Simulation summary

We ran PET-OMAD-S (machine-learned potential) on orthorhombic CaMg (Cmmm, No. 65) (remark: doubtful: the cell and its end members may not have kept one structure) and found that its energy of mixing from Mg and Ca in the P63/mmc structure is -92.53 meV/atom.